Computed values

The reaction SiH3Cl(g) → SiH3* + Cl* (dissociative adsorption) at the two atoms of one dimer (bare Ge and bare Ge) on otherwise Cl-terminated Ge(001)-(2×1) (2.56 nm² cell) was studied in r2SCAN+rVV10 (remark: this method missed its lab check on barriers), where its activation energy with respect to the adsorbed reactant equals 0.59 eV, its energy of the transition state above the separated reactants equals -0.14 eV and its reverse reaction barrier equals 1.43 eV.

Within HSE06-D3(BJ)//r2SCAN+rVV10, the reaction O-TaCl4* + H2 → O-TaHCl3* + HCl (co-reactant's ligand exchange; following O-H* + TaCl5 → O-TaCl4* + HCl; the grafted Ta is bonded to one O and one OH of the surface) on (101)-oriented alpha-cristobalite SiO<sub>2</sub> with a silanol number of 4.9 OH/nm2 (all single silanols) (1.63 nm² cell) (remark: r2SCAN+rVV10 missed its lab check on barriers) is found to have a ΔE‡ relative to the adsorbed reactants of 1.22 eV, a ΔE<sub>TS</sub> (vs. separated reactants) of 1.10 eV, a transition-state energy relative to the adsorbed products of 0.23 eV and an overall kinetic barrier (largest E<sub>later</sub> − E<sub>earlier</sub> over all pairs of states, counting desorption) of 1.29 eV.